CrIrCo (P21/m, monoclinic) / PBEsol+DMFT / largest persistent d-electron local moment in the paramagnet 0.227 Bohr magnetons / maximum instantaneous local moment of a d shell 2.042 Bohr magnetons / quasiparticle mass enhancement 1.371
NbNiPd (Pmmm, orthorhombic), SL with (m, n) = (1, 1) / PBEsol+DMFT / largest persistent d-electron local moment in the paramagnet 0.143 Bohr magnetons / maximum instantaneous local moment of a d shell 1.758 Bohr magnetons / quasiparticle mass enhancement 1.281
VWB4 (Pmmm), 1 + 1 superlattice / PBEsol+DMFT / largest persistent d-electron local moment in the paramagnet 0.272 Bohr magnetons / maximum instantaneous local moment of a d shell 1.813 Bohr magnetons / quasiparticle mass enhancement 1.186
CsCl-type VRu / PBEsol+DMFT / largest persistent d-electron local moment in the paramagnet 0.426 Bohr magnetons / maximum instantaneous local moment of a d shell 1.881 Bohr magnetons / quasiparticle mass enhancement 1.369
TiCdMg2 (P4/mmm, tetragonal) / PBEsol+DMFT / largest persistent d-electron local moment in the paramagnet 1.194 Bohr magnetons / maximum instantaneous local moment of a d shell 2.134 Bohr magnetons / quasiparticle mass enhancement 2.062
Cr3Sn (Pm-3n, cubic) / PBEsol+DMFT / largest persistent d-electron local moment in the paramagnet 0.389 Bohr magnetons / maximum instantaneous local moment of a d shell 2.100 Bohr magnetons / quasiparticle mass enhancement 1.463
TaCoNiAl (P3m1, trigonal), SL with (m, n) = (3, 3) / PBEsol+DMFT / largest persistent d-electron local moment in the paramagnet 0.524 Bohr magnetons / maximum instantaneous local moment of a d shell 1.467 Bohr magnetons / quasiparticle mass enhancement 1.638
TaNbZn4Tl2 (P4/mmm), 1 + 1 superlattice / PBEsol+DMFT / largest persistent d-electron local moment in the paramagnet 0.085 Bohr magnetons / maximum instantaneous local moment of a d shell 1.759 Bohr magnetons / quasiparticle mass enhancement 1.057
Co8FeAg (P2/m), 1 + 1 superlattice / PBEsol+DMFT / largest persistent d-electron local moment in the paramagnet 2.261 Bohr magnetons / maximum instantaneous local moment of a d shell 2.589 Bohr magnetons
VAu2 (Immm) / PBEsol+DMFT / largest persistent d-electron local moment in the paramagnet 2.238 Bohr magnetons / maximum instantaneous local moment of a d shell 2.747 Bohr magnetons
CaMnO2 (Pmmn, orthorhombic), SL with (m, n) = (2, 2) / PBEsol+DMFT / largest persistent d-electron local moment in the paramagnet 4.859 Bohr magnetons / maximum instantaneous local moment of a d shell 4.873 Bohr magnetons
Co2Ni (Pnma, orthorhombic) / PBEsol+DMFT / largest persistent d-electron local moment in the paramagnet 0.905 Bohr magnetons / maximum instantaneous local moment of a d shell 1.643 Bohr magnetons / quasiparticle mass enhancement 2.380
MoRh2Ga (I4/mmm, tetragonal) / PBEsol+DMFT / largest persistent d-electron local moment in the paramagnet 0.429 Bohr magnetons / maximum instantaneous local moment of a d shell 1.812 Bohr magnetons / quasiparticle mass enhancement 1.292
Ni2TeSe3S3 (P-31m), 2 + 2 superlattice / PBEsol+DMFT / largest persistent d-electron local moment in the paramagnet 0.226 Bohr magnetons / maximum instantaneous local moment of a d shell 1.093 Bohr magnetons / quasiparticle mass enhancement 1.272
PdPtSi (P4/nmm, tetragonal), SL with (m, n) = (1, 1) / PBEsol+DMFT / largest persistent d-electron local moment in the paramagnet 0.014 Bohr magnetons / maximum instantaneous local moment of a d shell 0.729 Bohr magnetons / quasiparticle mass enhancement 1.011
TaCo2Al (Fm-3m) / PBEsol+DMFT / largest persistent d-electron local moment in the paramagnet 0.492 Bohr magnetons / maximum instantaneous local moment of a d shell 1.457 Bohr magnetons / quasiparticle mass enhancement 1.889